Simulation summary

GaAlP2 (P-4m2, no. 115) / DFT-LDA / static εr 11.5
cubic SrSnO3 (Pm-3m) / DFT (PBEsol) / static εr 81.5 [measured: SrSnO3 (perovskite, Pnma): static permittivity = 18 (ceramic, 293 K, at 1 MHz)]
WMoS4 (P-6m2, no. 187), +2.4% uniaxial strain along [11-20] / PBE+D3(BJ) / static εr 12.4
ScInN2 (Pmn21, no. 31), +2.4% uniaxial strain along [001] / r²SCAN+D3(BJ) / static εr 11.7